Calculated properties

Compound  Symmetry  System  Theory  Density of states within about 0.4 eV of the Fermi level [states/eV per atom]
Be₂Li  Fd3̄m  neutral V_Be center, 48-atom cell  SCAN  0.253